intermetallic LaIn2Sn2 in Cmcm | DFT-r2SCAN | width of hyperbolic range: 0.00 eV | mean interband ε2 from 800 to 2500 nm: 65
intermetallic Y2PdZn3 in Pmm2 | DFT-r2SCAN | width of hyperbolic range: 0.00 eV | mean interband ε2 from 800 to 2500 nm: 46
Y5RuRh4 in P4/mmm | DFT-r2SCAN | width of hyperbolic range: 0.00 eV | mean interband ε2 from 800 to 2500 nm: 34
Ca3Au4Sn2 in C2/m | DFT-r2SCAN | width of hyperbolic range: 0.00 eV | mean interband ε2 from 800 to 2500 nm: 28
Hf4AuGeN2 in P-6m2 | DFT-r2SCAN | width of hyperbolic range: 0.00 eV | mean interband ε2 from 800 to 2500 nm: 46
Y2Mg3Ga4 in Cmce | DFT-r2SCAN | width of hyperbolic range: 0.00 eV | mean interband ε2 from 800 to 2500 nm: 47
intermetallic Ti2Nb2Co in I4/mmm | DFT-r2SCAN | width of hyperbolic range: 0.00 eV | mean interband ε2 from 800 to 2500 nm: 55
intermetallic Mg5Pd3Zn in P63/mcm | DFT-r2SCAN | width of hyperbolic range: 0.00 eV | mean interband ε2 from 800 to 2500 nm: 41